We ran optB86b-vdW on r²SCAN geometries on dissolved Ca in OsAl [Pm-3m] (rich limits set by the pure elements or spontaneous vacancies, ignoring other compounds) (remark: the same calculation in r2SCAN missed its lab check; this route is in doubt) and found that its equilibrium activation energy of diffusion by Os vacancies, from its most stable site (Os-rich) is 3.78 eV, its equilibrium activation energy of diffusion by Al vacancies, from its most stable site (Os-rich) is 6.24 eV, its equilibrium activation energy of diffusion by Os vacancies, from its most stable site (Al-rich) is 3.04 eV and its equilibrium activation energy of diffusion by Al vacancies, from its most stable site (Al-rich) is 8.45 eV.